Computed values

low-density a-InGaZnO4 model with ρ = 5.24 g·cm⁻³, O atom (bonded to 2 Ga and 2 Zn; 3.66 Å from the defect) at interstitial H (charge -1; as a hydroxyl; nearest metals Ga at 2.5 Å, Zn at 2.5 Å, In at 2.7 Å, Zn at 3.0 Å and In at 3.1 Å); r²SCAN (remark: such values missed their lab check; a learned potential made the glass; it may ionize in a larger cell; metals trap two of the electrons, and in HSE06 such forms are almost never as stable as charge +1; includes a lasting rearrangement of the glass); oxygen-17 quadrupolar coupling C_Q -3.39 MHz; EFG tensor asymmetry 0.63